DFT results

tetragonal Pd₃Sc₂Mg (P4/mmm) by WC => electronic density of states near the Fermi level (within about 0.4 eV) 0.531 states/eV per atom
tetragonal Pt₂WTiSi₄ (P4/mmm), Nb at the Ti position, 1 in 4 by r²SCAN => electronic density of states near the Fermi level (within about 0.4 eV) 0.445 states/eV per atom
hexagonal Ga₃Ba₂Si (P6̄m2), Sb at the Si position, 1 in 4 by SCAN+rVV10 => electronic density of states near the Fermi level (within about 0.4 eV) 0.469 states/eV per atom
orthorhombic Hg₃Ca₅ (Fmmm), Ga at the Hg position (9-fold site), 1 in 12 by HSE => electronic density of states near the Fermi level (within about 0.4 eV) 0.686 states/eV per atom
rhombohedral InRu₄Nb₃ (R3̄m), Sc at the Nb position (8-fold site), 1 in 12 by MS1 => electronic density of states near the Fermi level (within about 0.4 eV) 0.891 states/eV per atom
half-Heusler SnPtMg, neutral missing Sn atom, 24-atom cell by rMS-RPBEl (remark: doubtful) => electronic density of states near the Fermi level (within about 0.4 eV) 0.467 states/eV per atom
trigonal Mo₂NbTaP₄ (P3m1), neutral Nb self-interstitial, 48-atom cell by HSE (remark: doubtful: a label or description may not fit the structure that was computed) => electronic density of states near the Fermi level (within about 0.4 eV) 0.344 states/eV per atom
orthorhombic Ir₆NbTi₅ (Immm), neutral missing Ir atom (next to 5 Ir, 2 Nb and 6 Ti), 24-atom cell by GGA-PBEsol => electronic density of states near the Fermi level (within about 0.4 eV) 0.705 states/eV per atom